DFT results

| Formula | System | Method | Shortest Co–O bond distance to the ligand [Å] | Longest Co–O_L distance [Å] | Shortest Co–OH2 bond length [Å] | Largest Co–O_w bond distance [Å] |
|---|---|---|---|---|---|---|
| monoanion [Co(NO3)3(H2O)3]⁻ in water solution | octahedral, quartet, ligand bound by 3 O; ligand, in any protonation state: nitrate | B3LYP-D4/C-PCM with no outer waters | 2.123 | 2.143 | 2.107 | 2.121 |